Relaxed structures from a DFT study of interstitial O near the interface of Al2O3 on Al0.25Ga0.75N(0001)

They can include metastable forms and reference structures, such as a clean host or a free molecule. Learned potentials proposed many of the starting structures, and made any amorphous part.

A periodic cell (Al71Ga56H4N75O80, charge +1, net moment 1 μB), relaxed in r2SCAN:
286
Lattice="11.4785 0 0 -0.4415 11.47 0 -0.3357 -0.4538 23.5157" pbc="T T T"
N 3.492 0.887 0.018
N 5.579 3.178 0.037
N 8.721 2.4 0.148
N 2.53 4.002 0.124
N 10.947 4.798 0.111
N 7.842 5.497 0.066
N 0.803 10.092 0.061
N 0.356 1.685 0.194
N 4.713 6.292 0.2
N 6.921 8.594 0.187
N 6.536 0.166 0.317
N 1.736 7.085 0.273
N 10.04 7.847 0.328
N 3.949 9.33 0.257
N 9.114 10.923 0.332
Al 5.176 1.459 0.725
Ga 2.181 2.18 0.719
Ga 10.473 3.01 0.739
Ga 7.349 3.721 0.682
Ga 4.325 4.467 0.759
Ga 1.218 5.259 0.795
Ga 9.569 6.003 0.806
Ga 6.539 6.765 0.778
Al 3.487 7.573 0.841
Ga 0.355 8.354 0.847
Ga 2.566 10.625 0.758
Ga 10.957 11.341 0.798
Al 8.284 0.722 0.877
Ga 8.666 9.094 0.9
Al 5.667 9.838 0.857
N 5.172 1.395 2.674
N 2.152 2.173 2.699
N 10.51 2.976 2.695
N 7.397 3.73 2.684
N 4.319 4.495 2.719
N 1.235 5.313 2.749
N 6.523 6.802 2.736
N 3.398 7.561 2.731
N 5.662 9.895 2.745
N 2.554 10.672 2.724
N 10.948 11.373 2.742
N 8.241 0.686 2.758
N 9.609 6.019 2.761
N 0.394 8.312 2.789
N 8.724 9.095 2.818
Al 6.506 0.184 3.332
Al 3.443 0.936 3.329
Ga 0.356 1.702 3.33
Ga 8.732 2.48 3.344
Ga 5.639 3.199 3.307
Ga 2.548 3.989 3.318
Ga 4.754 6.286 3.344
Ga 3.873 9.365 3.337
Ga 10.948 4.751 3.365
Ga 7.831 5.505 3.35
Al 1.682 7.052 3.366
Ga 10.07 7.811 3.374
Ga 6.953 8.582 3.401
Ga 0.807 10.119 3.384
Ga 9.165 10.895 3.385
N 6.531 0.176 5.238
N 3.406 0.904 5.262
N 0.297 1.727 5.289
N 8.78 2.481 5.309
N 5.649 3.219 5.272
N 2.547 4.003 5.272
N 10.928 4.712 5.33
N 7.814 5.548 5.309
N 4.801 6.315 5.308
N 1.667 7.049 5.268
N 10.04 7.844 5.33
N 3.851 9.386 5.295
N 0.83 10.133 5.336
N 9.181 10.843 5.345
N 6.994 8.566 5.358
Ga -0.08 -0.074 5.947
Ga 8.295 0.683 5.917
Ga 5.198 1.434 5.87
Ga 2.073 2.227 5.876
Al 10.499 2.967 5.93
Ga 7.417 3.739 5.908
Ga 4.323 4.508 5.875
Ga 1.219 5.27 5.929
Ga 9.609 6.032 5.906
Al 6.536 6.81 5.901
Ga 3.436 7.579 5.903
Ga 0.35 8.336 5.927
Al 8.741 9.09 5.921
Ga 5.641 9.868 5.913
Al 2.558 10.62 5.898
N 5.184 1.439 7.842
N 2.019 2.286 7.845
N 10.492 2.919 7.846
N 4.278 4.486 7.828
N 6.544 6.811 7.793
N 8.767 9.102 7.821
N 2.59 10.6 7.817
N -0.031 -0.039 7.918
N 8.301 0.706 7.885
N 7.436 3.702 7.871
N 1.247 5.251 7.911
N 9.622 6.022 7.854
N 3.447 7.617 7.86
N 0.359 8.337 7.885
N 5.6 9.877 7.875
Ga 3.366 0.971 8.26
Ga 5.632 3.227 8.435
Al 2.564 4.001 8.448
Ga 4.774 6.29 8.397
Ga 6.982 8.616 8.437
Ga 6.527 0.185 8.506
Al 0.322 1.712 8.517
Al 8.751 2.455 8.45
Ga 10.908 4.731 8.487
Ga 7.849 5.528 8.454
Ga 1.687 7.069 8.487
Ga 10.07 7.799 8.494
Al 3.879 9.36 8.476
Ga 0.832 10.108 8.538
Ga 9.221 10.883 8.484
N 3.066 1.21 10.184
N 8.776 2.474 10.337
N 4.813 6.221 10.32
N 5.616 3.231 10.389
N 2.638 4.057 10.372
N 7.831 5.539 10.411
N 10.081 7.758 10.446
N 6.976 8.681 10.376
N 3.917 9.288 10.376
N 9.289 10.861 10.433
N 6.589 0.16 10.491
N 0.259 1.711 10.489
N 10.875 4.711 10.468
N 1.704 7.056 10.468
N 0.914 10.053 10.521
O 3.893 0.403 10.895
Ga 7.431 3.738 10.914
Ga 1.21 5.263 10.881
Al 10.431 2.961 11.048
Al 4.393 4.534 10.992
Ga 6.525 6.856 10.957
Ga 3.536 7.493 10.966
Ga 8.777 9.101 11.002
Al 5.639 9.864 11.011
Ga 8.404 0.666 11.06
Ga 1.918 2.442 11.125
Ga 0.337 8.252 11.149
Ga -0.012 -0.18 11.203
Ga 5.487 1.526 11.224
Ga 9.55 6.019 11.178
Al 2.607 10.268 11.279
H 8.434 0.71 12.595
O 7.325 3.329 12.743
O 4.746 4.756 12.749
O 1.168 5.016 12.709
O 6.598 7.341 12.722
O 5.306 9.907 12.742
O 3.872 7.454 12.783
O 9.073 8.948 12.825
O 4.76 2.044 12.883
O 10.399 2.999 12.871
O 1.867 2.469 13.01
O 9.005 6.097 13.007
O 0.24 7.874 13.045
O 2.556 10.605 13.014
O -0.242 10.72 13
Al 8.158 7.637 13.563
Al 5.698 3.421 13.67
Al 0.471 3.633 13.708
Al 5.324 8.271 13.714
Al 8.76 2.837 13.758
Al 3.989 6.013 13.818
Al 0.848 6.386 13.797
Al 4.156 10.708 13.902
Al 3.315 2.188 14.013
Al 10.567 9.17 13.972
Al 1.131 11.113 14.222
O 8.69 1.269 14.63
O -0.35 5.317 14.582
O 2.41 6.162 14.666
O 5.559 0.393 14.835
Al 9.34 5.693 14.804
O 6.972 8.549 14.758
O 4.147 3.566 14.854
O 5.115 6.748 14.921
O 4.274 9.274 14.907
O 3.119 0.676 14.967
O 9.624 7.588 14.984
O 0.451 0.781 15.084
O 6.695 2.914 15.1
O 9.033 3.941 15.056
O 0.723 9.611 15.139
O 9.467 10.185 15.124
Al 10.171 0.435 15.275
O 0.87 3.347 15.416
Al 7.057 1.08 15.46
O 7.532 5.842 15.515
Al 7.998 9.539 15.86
Al 6.517 7.22 16.023
Al 7.508 4.138 16.199
Al 4.531 0.758 16.379
Al -0.11 4.74 16.35
Al 2.36 6.355 16.436
O 7.27 11.008 16.431
Al 0.557 1.925 16.569
Al 4.354 3.875 16.607
Al 4.039 9.021 16.6
O 2.52 8.1 16.747
O 10.309 1.289 16.786
O 9.753 5.682 16.809
Al 0.984 9.094 16.794
O 0.729 6.169 16.851
Al 9.656 7.465 16.92
O 7.991 8.151 16.979
O 6.161 1.347 17.056
O 3.815 2.269 17.125
O 5.936 4.432 17.238
O 5.319 7.927 17.235
O 3.262 5.116 17.302
O 10.797 8.781 17.313
O 3.958 10.666 17.309
O -0.198 3.411 17.563
O 8.494 3.705 17.677
Al 7.167 0.294 17.957
O 1.52 1.319 17.996
Al 9.614 2.387 17.967
O 1.568 9.804 18.368
Al 9.079 5.249 18.572
O 8.49 1.115 18.667
Al 3.264 2.232 18.813
O 9.723 7.102 18.862
Al 5.072 7.575 18.961
Al 10.275 9.215 18.987
Al 1.524 -0.086 19.108
Al 5.89 4.545 19.068
O 5.901 10.707 19.103
O 2.104 3.589 19.214
O 8.677 10.022 19.206
Al 4.087 10.572 19.234
O -0.631 10.925 19.188
Al 0.281 3.363 19.35
Al 2.922 5.218 19.257
O 4.645 5.915 19.317
O 3.745 8.731 19.256
O 1.682 6.559 19.352
O 3.4 0.526 19.475
O 10.565 2.059 19.49
O 4.784 3.187 19.523
O 10.644 4.84 19.504
Al 1.946 8.363 19.529
Al 9.849 0.392 19.575
O 7.527 5.126 19.579
Al -0.183 6.573 19.702
Al 7.108 9.602 19.731
O 6.503 8.007 19.811
O 0.117 8.425 19.955
O 1.583 -0.347 21.023
O 6.706 1.983 21.213
O 0.543 3.524 21.226
O 3.035 5.039 21.179
O 3.981 10.527 21.196
O 9.29 0.524 21.296
O 2.048 8.583 21.346
O 3.4 2.203 21.431
Al 5.221 2.844 21.417
O 5.788 4.67 21.415
O 8.926 3.763 21.47
Al 7.586 5.045 21.516
O 10.815 6.288 21.463
O 7.229 9.675 21.501
Al 3.179 0.377 21.554
O 8.016 6.84 21.608
O 4.819 7.557 21.593
O 10.016 9.196 21.617
Al 0.472 9.515 21.629
Al 10.585 4.463 21.711
Al 8.325 2.034 21.766
Al 2.234 3.553 21.759
Al 4.465 5.81 21.847
Al 6.623 7.99 21.759
Al 3.668 8.919 21.909
Al 9.625 7.459 22.017
Al 8.742 10.393 22.03
H 0.017 1.209 22.687
H 6.229 -0.305 22.806
H 1.367 6.655 22.768

A periodic cell (Al71Ga56H4N75O80, charge +1, net moment 1 μB), relaxed in r2SCAN:
286
Lattice="11.4785 0 0 -0.4415 11.47 0 -0.3357 -0.4538 23.5157" pbc="T T T"
N 3.485 0.885 0.017
N 5.573 3.173 0.038
N 2.522 3.995 0.121
N 10.944 4.792 0.111
N 7.839 5.491 0.061
N 0.793 10.09 0.059
N 0.35 1.678 0.193
N 8.716 2.394 0.15
N 4.707 6.286 0.189
N 6.914 8.591 0.185
N 6.529 0.16 0.318
N 1.728 7.076 0.27
N 10.036 7.84 0.324
N 3.94 9.328 0.252
N 9.107 10.92 0.33
Al 5.168 1.454 0.723
Ga 2.175 2.175 0.718
Ga 10.47 3.002 0.74
Ga 7.343 3.715 0.678
Ga 4.316 4.461 0.755
Ga 1.214 5.25 0.799
Ga 9.566 5.996 0.802
Ga 6.532 6.757 0.767
Al 3.481 7.567 0.831
Ga 0.35 8.349 0.842
Ga 2.556 10.621 0.752
Ga 10.95 11.336 0.8
Al 8.276 0.716 0.879
Ga 8.662 9.088 0.891
Al 5.658 9.832 0.856
N 5.166 1.38 2.676
N 2.147 2.157 2.697
N 10.512 2.958 2.699
N 7.393 3.714 2.682
N 4.309 4.478 2.72
N 6.517 6.782 2.726
N 3.391 7.545 2.722
N 5.654 9.88 2.749
N 2.543 10.659 2.717
N 10.945 11.361 2.747
N 8.233 0.671 2.764
N 1.234 5.291 2.754
N 9.608 6.001 2.758
N 0.39 8.296 2.787
N 8.722 9.078 2.81
Al 6.496 0.17 3.336
Al 3.435 0.92 3.326
Ga 0.362 1.687 3.346
Ga 8.733 2.468 3.338
Ga 5.633 3.184 3.305
Ga 2.542 3.963 3.333
Ga 7.829 5.488 3.343
Ga 4.746 6.269 3.336
Ga 3.855 9.348 3.326
Ga 10.946 4.735 3.369
Al 1.676 7.031 3.362
Ga 10.067 7.793 3.369
Ga 6.951 8.559 3.382
Ga 0.803 10.103 3.389
Ga 9.163 10.877 3.376
N 6.52 0.153 5.256
N 3.401 0.878 5.252
N 0.315 1.704 5.313
N 8.789 2.463 5.305
N 5.645 3.198 5.273
N 2.543 3.955 5.293
N 10.928 4.688 5.334
N 7.815 5.518 5.302
N 4.792 6.292 5.299
N 1.659 7.015 5.264
N 10.036 7.818 5.326
N 6.995 8.528 5.339
N 3.825 9.362 5.283
N 0.827 10.11 5.342
N 9.178 10.817 5.337
Ga 8.309 0.669 5.88
Ga 5.162 1.423 5.871
Ga 2.098 2.173 5.943
Al 10.511 2.943 5.937
Ga 7.416 3.713 5.905
Ga 4.316 4.488 5.879
Ga 1.223 5.235 5.937
Ga 9.607 6.006 5.907
Al 6.531 6.771 5.888
Ga 3.422 7.553 5.895
Ga 0.346 8.308 5.925
Al 8.737 9.062 5.912
Ga 5.622 9.806 5.856
Al 2.55 10.614 5.92
Ga -0.085 -0.1 5.953
N 4.275 4.464 7.827
N 6.537 6.76 7.778
N 3.427 7.588 7.849
N 8.754 9.073 7.815
N 5.576 9.794 7.819
N 2.578 10.591 7.833
N -0.057 -0.071 7.921
N 8.301 0.688 7.871
N 5.172 1.418 7.855
N 2.073 2.199 7.935
N 10.509 2.885 7.852
N 7.443 3.669 7.869
N 1.259 5.201 7.918
N 9.621 5.991 7.856
N 0.351 8.299 7.88
Ga 6.517 0.117 8.213
Ga 5.636 3.216 8.435
Ga 4.758 6.274 8.395
Ga 6.976 8.554 8.409
Ga 3.411 0.899 8.53
Al 0.338 1.669 8.538
Al 8.763 2.437 8.45
Al 2.577 3.948 8.477
Ga 10.918 4.705 8.492
Ga 7.85 5.492 8.459
Ga 1.676 7.029 8.492
Ga 10.065 7.77 8.496
Al 3.838 9.33 8.456
Ga 0.813 10.075 8.532
Ga 9.198 10.852 8.486
O 5.951 11.196 10.164
N 8.83 2.503 10.335
N 4.768 6.274 10.315
N 6.962 8.578 10.346
N 5.603 3.297 10.376
N 2.659 3.967 10.397
N 7.835 5.491 10.416
N 10.068 7.746 10.447
N 3.815 9.332 10.365
N 9.221 10.847 10.434
N 3.396 0.88 10.521
N 0.303 1.669 10.497
N 10.9 4.708 10.467
N 1.677 7.013 10.468
N 0.871 10.034 10.502
Ga 7.416 3.692 10.931
Ga 1.244 5.198 10.895
Al 4.379 4.587 10.981
Ga 6.518 6.773 10.972
Ga 3.457 7.527 10.999
Ga 8.745 9.069 10.995
Al 5.548 9.601 10.976
N 6.655 0.675 11.136
Ga 2.063 2.23 11.094
Al 10.505 2.97 11.052
Ga 0.34 8.248 11.146
Al 2.568 10.574 11.142
Ga -0.032 -0.207 11.187
Ga 8.621 0.791 11.222
Ga 4.978 1.7 11.215
Ga 9.555 5.999 11.178
H 9.116 0.868 12.665
O 4.794 4.802 12.72
O 1.193 5.046 12.728
O 6.604 7.319 12.72
O 5.359 9.859 12.689
O 7.321 3.287 12.758
O 3.863 7.415 12.799
O 9.057 8.96 12.817
O 10.415 3.062 12.87
O 2.622 10.795 12.938
O 4.62 2.154 12.976
O 1.82 2.482 12.992
O 9.01 6.097 13.006
O -0.224 10.726 12.982
O 0.23 7.899 13.051
Al 8.163 7.636 13.567
Al 8.786 2.845 13.738
Al 5.677 3.463 13.664
Al 0.488 3.648 13.694
Al 5.315 8.213 13.719
Al 0.834 6.411 13.805
Al 4.208 10.686 13.808
Al 3.962 5.952 13.866
Al 10.571 9.211 13.951
Al 3.201 2.327 14.101
Al 1.569 -0.26 14.208
O -0.357 5.326 14.591
O 8.619 1.301 14.651
O 2.378 6.21 14.695
O 5.496 0.406 14.793
Al 9.33 5.693 14.809
O 6.958 8.544 14.751
O 4.056 3.785 14.853
O 5.102 6.741 14.934
O 4.265 9.28 14.857
O 0.372 0.839 15.028
O 8.994 3.942 15.049
O 9.613 7.599 14.978
O 3.009 0.815 15.05
O 6.585 2.955 15.134
O 0.743 9.7 15.134
O 9.445 10.203 15.103
Al 10.114 0.457 15.275
Al 6.984 1.106 15.447
O 0.917 3.372 15.409
O 7.522 5.856 15.508
Al 7.979 9.545 15.846
Al 6.509 7.226 16.031
Al 7.476 4.156 16.197
Al 4.455 0.783 16.349
Al -0.106 4.758 16.35
O 7.232 11.011 16.404
Al 0.541 1.936 16.544
Al 2.328 6.398 16.459
Al 4.343 3.959 16.615
Al 4.025 9.044 16.557
O 2.498 8.143 16.738
O 10.29 1.287 16.791
O 9.738 5.69 16.797
Al 0.979 9.16 16.785
O 0.704 6.187 16.888
Al 9.656 7.479 16.909
O 6.107 1.334 17.04
O 7.984 8.164 16.973
O 3.813 2.342 17.105
O 5.3 7.955 17.224
O 5.926 4.495 17.26
O 3.248 5.181 17.335
O 10.793 8.808 17.294
O 3.92 10.68 17.277
O -0.217 3.415 17.537
O 8.471 3.716 17.668
Al 7.136 0.295 17.933
O 1.507 1.333 17.971
Al 9.586 2.395 17.955
O 1.556 9.833 18.376
O 8.459 1.118 18.65
Al 9.07 5.259 18.559
Al 3.266 2.262 18.794
O 9.719 7.118 18.845
Al 5.054 7.596 18.951
Al 10.265 9.231 18.973
Al 1.507 -0.057 19.104
Al 5.882 4.571 19.091
O 5.876 10.708 19.083
O 2.092 3.604 19.203
O 8.663 10.031 19.2
Al 4.06 10.586 19.21
O -0.647 10.943 19.182
Al 0.266 3.369 19.331
Al 2.906 5.241 19.263
O 4.634 5.939 19.347
O 3.727 8.745 19.257
O 1.672 6.58 19.363
O 3.389 0.553 19.456
O 10.538 2.074 19.475
O 4.778 3.201 19.525
O 10.639 4.85 19.482
Al 1.93 8.384 19.527
Al 9.825 0.402 19.56
O 7.53 5.137 19.584
Al -0.192 6.584 19.688
Al 7.09 9.615 19.724
O 6.489 8.018 19.803
O 0.101 8.441 19.948
O 1.569 -0.327 21.02
O 6.7 1.989 21.215
O 0.533 3.523 21.214
O 3.02 5.044 21.18
O 3.964 10.542 21.185
O 9.28 0.529 21.289
O 2.033 8.6 21.345
O 3.395 2.21 21.433
Al 5.213 2.846 21.414
O 5.785 4.675 21.407
O 8.924 3.764 21.47
Al 7.585 5.049 21.514
O 10.804 6.288 21.451
O 7.215 9.685 21.496
Al 3.169 0.387 21.552
O 8.007 6.848 21.607
O 4.81 7.57 21.596
O 10.005 9.201 21.619
Al 0.458 9.529 21.624
Al 10.581 4.463 21.71
Al 8.32 2.037 21.766
Al 2.223 3.554 21.754
Al 4.458 5.818 21.83
Al 6.613 7.997 21.752
Al 3.657 8.932 21.901
Al 9.618 7.461 22.012
Al 8.731 10.398 22.025
H 0.011 1.201 22.687
H 6.224 -0.311 22.807
H 1.355 6.641 22.765

A periodic cell (Al71Ga56H4N75O80, charge +2), relaxed in r2SCAN:
286
Lattice="11.4785 0 0 -0.4415 11.47 0 -0.3357 -0.4538 23.5157" pbc="T T T"
N 3.498 0.895 0.004
N 5.587 3.183 0.032
N 2.539 3.998 0.107
N 10.964 4.796 0.119
N 7.862 5.499 0.069
N 0.803 10.093 0.051
N 0.364 1.684 0.187
N 8.738 2.401 0.162
N 4.721 6.294 0.196
N 6.926 8.593 0.186
N 3.954 9.335 0.248
N 6.545 0.168 0.315
N 1.745 7.083 0.27
N 10.055 7.844 0.323
N 9.12 10.922 0.331
Al 5.183 1.459 0.719
Ga 2.184 2.183 0.715
Ga 10.493 3.008 0.748
Ga 7.367 3.726 0.685
Ga 2.567 10.627 0.743
Ga 4.325 4.473 0.758
Ga 1.235 5.258 0.8
Ga 9.588 6.003 0.812
Ga 6.548 6.761 0.775
Al 3.495 7.575 0.836
Ga 0.367 8.355 0.846
Ga 10.966 11.343 0.795
Al 8.292 0.721 0.882
Ga 8.678 9.088 0.889
Al 5.672 9.84 0.854
N 5.18 1.398 2.668
N 2.16 2.176 2.689
N 10.534 2.976 2.7
N 7.408 3.735 2.676
N 4.322 4.497 2.716
N 6.532 6.795 2.731
N 3.408 7.559 2.724
N 5.67 9.894 2.746
N 2.558 10.671 2.703
N 10.967 11.376 2.74
N 8.254 0.687 2.765
N 1.254 5.307 2.755
N 9.625 6.015 2.767
N 0.407 8.309 2.79
N 8.739 9.086 2.805
Al 6.512 0.187 3.327
Al 3.443 0.933 3.309
Ga 0.378 1.702 3.344
Ga 8.752 2.493 3.325
Ga 5.649 3.208 3.294
Ga 2.56 3.979 3.335
Ga 4.761 6.287 3.345
Ga 3.869 9.364 3.32
Ga 10.967 4.752 3.373
Ga 7.844 5.507 3.353
Al 1.696 7.048 3.368
Ga 10.085 7.808 3.374
Ga 6.968 8.573 3.38
Ga 0.822 10.117 3.386
Ga 9.187 10.884 3.36
N 6.538 0.182 5.248
N 3.399 0.895 5.226
N 0.328 1.726 5.313
N 8.81 2.508 5.287
N 5.662 3.237 5.254
N 2.563 3.979 5.296
N 10.951 4.715 5.341
N 7.828 5.546 5.315
N 4.81 6.321 5.311
N 1.682 7.04 5.273
N 10.054 7.84 5.333
N 7.016 8.551 5.336
N 3.84 9.384 5.276
N 0.847 10.127 5.341
N 9.211 10.827 5.317
Ga 8.357 0.701 5.817
Ga 5.153 1.466 5.816
Ga 5.638 9.823 5.832
Ga -0.06 -0.081 5.942
Ga 2.113 2.197 5.936
Al 10.53 2.972 5.934
Ga 7.428 3.739 5.903
Ga 4.336 4.516 5.886
Ga 1.245 5.261 5.94
Ga 9.625 6.029 5.909
Al 6.547 6.804 5.902
Ga 3.443 7.584 5.91
Ga 0.365 8.33 5.928
Al 8.754 9.084 5.91
Al 2.57 10.634 5.916
N 8.372 0.73 7.775
N 5.147 1.465 7.767
N 4.298 4.494 7.838
N 6.554 6.815 7.801
N 8.768 9.103 7.828
N 5.596 9.837 7.798
N 2.599 10.612 7.833
N -0.028 -0.048 7.923
N 2.086 2.23 7.928
N 10.526 2.92 7.863
N 7.45 3.699 7.88
N 1.28 5.236 7.925
N 9.636 6.02 7.861
N 3.457 7.632 7.875
N 0.367 8.325 7.888
Ga 6.53 0.179 8.034
Al 8.775 2.469 8.417
Ga 5.639 3.212 8.443
Ga 4.777 6.3 8.411
Ga 6.976 8.622 8.437
Ga 9.227 10.883 8.437
Ga 3.427 0.928 8.51
Al 0.361 1.698 8.53
Al 2.596 3.976 8.473
Ga 10.939 4.742 8.489
Ga 7.86 5.531 8.456
Ga 1.704 7.064 8.497
Ga 10.081 7.796 8.498
Al 3.884 9.382 8.478
Ga 0.841 10.098 8.531
O 6.858 0.535 9.822
N 4.788 6.284 10.339
N 8.828 2.52 10.381
N 5.602 3.248 10.399
N 2.671 3.993 10.392
N 7.833 5.544 10.417
N 6.95 8.723 10.387
N 3.906 9.435 10.397
N 3.405 0.899 10.505
N 0.328 1.691 10.495
N 10.91 4.733 10.469
N 1.717 7.055 10.477
N 10.079 7.773 10.458
N 0.885 10.056 10.512
N 9.254 10.885 10.478
Ga 8.413 0.734 10.818
Ga 7.386 3.744 10.91
Ga 1.268 5.231 10.885
Al 10.53 2.983 11.03
Al 4.391 4.574 10.995
Ga 6.517 6.862 10.963
Ga 3.513 7.593 10.993
Ga 8.76 9.088 11.008
Ga 2.105 2.253 11.076
Ga 0.361 8.266 11.146
Al 5.609 9.828 11.136
Al 2.584 10.608 11.135
Ga 0.004 -0.169 11.193
Ga 5.062 1.583 11.214
Ga 9.561 6.018 11.18
N 6.484 0.225 11.257
O 1.193 5.037 12.718
O 6.593 7.309 12.737
O 10.418 3.035 12.848
O 7.307 3.366 12.751
O 4.732 4.755 12.765
O 3.846 7.428 12.806
O 9.036 8.957 12.836
O 5.318 9.787 12.849
O 4.666 2.083 12.969
O 1.856 2.466 12.992
O 9.005 6.076 13.022
O -0.273 10.729 13.001
O 2.589 10.778 12.951
O 0.226 7.883 13.053
H 8.479 0.484 13.484
Al 8.145 7.619 13.574
Al 8.781 2.981 13.664
Al 5.662 3.414 13.684
Al 0.523 3.628 13.673
Al 3.95 5.982 13.841
Al 0.838 6.393 13.802
Al 5.296 8.195 13.763
Al 4.133 10.619 13.891
Al 10.566 9.153 13.962
Al 3.246 2.23 14.08
O 8.72 1.133 14.165
Al 1.132 11.153 14.204
O -0.36 5.324 14.587
O 2.381 6.163 14.702
Al 9.339 5.693 14.833
O 6.944 8.526 14.781
O 5.41 0.363 14.852
O 4.157 3.59 14.918
O 5.1 6.706 14.938
O 4.196 9.217 14.935
O 0.418 0.81 15.018
O 9.603 7.594 14.986
O 2.987 0.757 15.077
O 6.742 2.827 15.102
O 9.03 3.905 15.072
O 0.712 9.653 15.135
O 9.421 10.182 15.097
Al 10.211 0.399 15.183
O 0.902 3.362 15.389
Al 6.828 1.067 15.525
O 7.515 5.814 15.522
Al 7.957 9.544 15.863
Al 6.497 7.196 16.044
Al 7.494 4.122 16.221
Al -0.111 4.732 16.339
O 7.246 11.096 16.336
Al 4.332 0.749 16.436
O 10.125 1.437 16.544
Al 0.515 1.935 16.501
Al 2.316 6.358 16.469
Al 3.991 8.992 16.632
Al 4.308 3.884 16.668
O 9.73 5.682 16.79
O 2.462 8.097 16.774
Al 0.958 9.135 16.802
O 0.695 6.149 16.899
Al 9.643 7.471 16.927
O 7.972 8.166 16.986
O 6.023 1.3 17.107
O 3.747 2.302 17.23
O 5.924 4.408 17.249
O 5.295 7.908 17.245
O 3.239 5.142 17.343
O 10.769 8.804 17.305
O 3.887 10.638 17.319
O -0.21 3.388 17.528
O 8.474 3.711 17.688
O 1.354 1.194 17.867
Al 9.593 2.386 17.925
Al 7.127 0.29 17.954
O 1.543 9.802 18.387
O 8.484 1.092 18.609
Al 9.086 5.25 18.572
O 9.716 7.098 18.847
Al 3.42 2.287 18.987
Al 5.06 7.566 18.98
Al 10.246 9.199 19
Al 1.478 -0.076 19.076
Al 5.925 4.565 19.088
O 5.872 10.681 19.074
O 2.126 3.554 19.232
O 3.726 8.716 19.248
O 8.64 10.017 19.17
Al 4.045 10.56 19.228
O -0.668 10.899 19.224
Al 0.281 3.338 19.323
Al 2.907 5.227 19.27
O 4.651 5.899 19.332
O 3.364 0.535 19.443
O 10.545 2.042 19.436
O 1.677 6.554 19.366
O 10.661 4.831 19.463
Al 1.925 8.361 19.529
Al 9.821 0.384 19.57
O 4.887 3.185 19.576
O 7.55 5.141 19.59
Al -0.184 6.559 19.689
Al 7.086 9.597 19.731
O 6.5 7.997 19.812
O 0.1 8.406 19.95
O 1.566 -0.331 21.015
O 6.727 1.964 21.238
O 0.535 3.501 21.208
O 3.04 5.034 21.176
O 3.961 10.531 21.171
O 9.283 0.524 21.288
O 2.036 8.594 21.341
O 3.412 2.205 21.372
O 5.812 4.684 21.437
O 10.805 6.267 21.447
Al 3.161 0.374 21.55
Al 5.269 2.853 21.481
O 8.94 3.76 21.471
Al 7.607 5.056 21.534
O 7.218 9.682 21.497
O 8.021 6.85 21.611
O 4.813 7.562 21.585
O 10.003 9.195 21.602
Al 0.461 9.528 21.62
Al 2.229 3.549 21.744
Al 10.596 4.451 21.726
Al 8.344 2.035 21.786
Al 4.471 5.812 21.845
Al 6.622 7.991 21.762
Al 3.659 8.922 21.902
Al 9.634 7.454 22.014
Al 8.735 10.393 22.03
H 0.024 1.208 22.681
H 6.246 -0.301 22.805
H 1.371 6.651 22.765
